Simulation summary

crystal; system; method; remark; log10 of the rate constant for desorption in s⁻¹ at 200 °C; log10 of the rate constant for desorption in s⁻¹ at 300 °C; log10 of the rate constant for desorption in s⁻¹ at 400 °C
Al(acac)Cl2 adsorbed on Al/Cu-terminated θ-CuAl2(101); acac: acetylacetonate; detailed balance with unit sticking on rev-vdW-DF2; "this method missed its lab check on binding energies; some starts fell apart, so it may be short-lived"; 8.0; 10.0; 11.4
Al(N(CH3)2)3 adsorbed on Al-terminated D023-ZrAl3(110); -; detailed balance with unit sticking on optB88-vdW//rev-vdW-DF2; the same calculation in rev-vdW-DF2 missed its lab check on binding energies; -10.7; -5.4; -1.7
Cu(111) with adsorbed CH3NC(CH3)NCH2; -; detailed balance with unit sticking on rev-vdW-DF2; this method missed its lab check on binding energies; 2.7; 5.4; 7.3
HCHO adsorbed on Si/Ti-terminated Ti5Si3(0001); -; detailed balance with unit sticking on r²SCAN+rVV10//rev-vdW-DF2; "the same calculation in rev-vdW-DF2 missed its lab check on binding energies; run without spin, with rev-vdW-DF2's change with spin added; the program warned about an electronic state"; -18.0; -11.9; -7.6